Mn2FeRuO6 (R-3) by r²SCAN+U → energy of formation -1.72 eV/atom
TiPd4Cu3 (Im-3m) by r²SCAN → energy of formation -0.30 eV/atom
Ga2MoO6 (P2/c) by r²SCAN+rVV10 → energy of formation -2.09 eV/atom
MgPNS2 (P21/c) by r²SCAN+rVV10 → energy of formation -0.83 eV/atom